DFT results

When ScTe2 (space group P-3m1) (temperature: 300) is calculated with r2SCAN+rVV10, the τ_4ph⁻¹/τ_tot⁻¹ for heat-carrying modes (r2SCAN-BTE, T = 300 K) is 7.8 % and the κ-weighted median phonon MFP (r2SCAN, BTE, 300 K) is 36.9 nm.
When AgCu2SbS4 (space group I-4) (temperature: 300) is calculated with r2SCAN+rVV10, the τ_4ph⁻¹/τ_tot⁻¹ for heat-carrying modes (r2SCAN-BTE, T = 300 K) is 28.9 % and the κ-weighted median phonon MFP (r2SCAN, BTE, 300 K) is 39.8 nm.
When Y2MnFeO6 (space group P21/c) (temperature: 300) is calculated with DFT (r2SCAN), the τ_4ph⁻¹/τ_tot⁻¹ for heat-carrying modes (r2SCAN-BTE, T = 300 K) is 5.0 % and the κ-weighted median phonon MFP (r2SCAN, BTE, 300 K) is 35.4 nm.
We ran r2SCAN+D4 on GeSiTe3 (space group P-31m) and found that its τ_4ph⁻¹/τ_tot⁻¹ for heat-carrying modes (r2SCAN-BTE, T = 300 K) is 6.4 % and its κ-weighted median phonon MFP (r2SCAN, BTE, 300 K) is 29.2 nm.
When Cu2BeGeTe4 (space group I-42m) (temperature: 300) is calculated with DFT (r2SCAN), the τ_4ph⁻¹/τ_tot⁻¹ for heat-carrying modes (r2SCAN-BTE, T = 300 K) is 13.6 % and the κ-weighted median phonon MFP (r2SCAN, BTE, 300 K) is 200.6 nm.
We ran r2SCAN+rVV10 on monoclinic CoSb2 (space group P21/c) (temperature: 300) and found that its τ_4ph⁻¹/τ_tot⁻¹ for heat-carrying modes (r2SCAN-BTE, T = 300 K) is 3.2 % and its κ-weighted median phonon MFP (r2SCAN, BTE, 300 K) is 90.0 nm.
When AgZnGaS3 (space group I-42d) (temperature: 300) is calculated with DFT (r2SCAN), the τ_4ph⁻¹/τ_tot⁻¹ for heat-carrying modes (r2SCAN-BTE, T = 300 K) is 20.7 % and the κ-weighted median phonon MFP (r2SCAN, BTE, 300 K) is 69.5 nm.
When InV2O5 (space group C2/c) (temperature: 300, grain: 50) is calculated with DFT (r2SCAN), the τ_4ph⁻¹/τ_tot⁻¹ for heat-carrying modes (r2SCAN-BTE, T = 300 K) is 4.0 %, the κ-weighted median phonon MFP (r2SCAN, BTE, 300 K) is 37.9 nm and the fraction of bulk lattice thermal conductivity retained at a grain size of 50 nm at 300 K (r2SCAN) is 60 %.
When MnPdCr4S8 (space group F-43m) (temperature: 300) is calculated with DFT (r2SCAN), the τ_4ph⁻¹/τ_tot⁻¹ for heat-carrying modes (r2SCAN-BTE, T = 300 K) is 3.7 % and the κ-weighted median phonon MFP (r2SCAN, BTE, 300 K) is 16.7 nm.
We ran r2SCAN+rVV10 on Sb8Te9 (space group R-3m) and found that its τ_4ph⁻¹/τ_tot⁻¹ for heat-carrying modes (r2SCAN-BTE, T = 300 K) is 10.8 %.
We ran r2SCAN+rVV10 on Cu3GaTe4 (space group I-42m) (temperature: 300) and found that its τ_4ph⁻¹/τ_tot⁻¹ for heat-carrying modes (r2SCAN-BTE, T = 300 K) is 19.8 % and its κ-weighted median phonon MFP (r2SCAN, BTE, 300 K) is 163.2 nm.
We ran DFT (r2SCAN) on NaCa3Si2N5 (space group C2/c) (temperature: 300) and found that its τ_4ph⁻¹/τ_tot⁻¹ for heat-carrying modes (r2SCAN-BTE, T = 300 K) is 13.3 % and its κ-weighted median phonon MFP (r2SCAN, BTE, 300 K) is 15.6 nm.